Computed values

AlEt3 adsorbed on fluorinated monoclinic HfO2(001), with 7.6 bridging F per nm², coverage 0.95 per nm², intact / ωB97M-V//r2SCAN+rVV10 (remark: not checked against measurements; one of several forms of this termination; counts from the monomer, though the vapour can be largely dimers; the surface is metastable, as it has a lower form) / adsorption energy, negative when adsorption is favourable -2.13 eV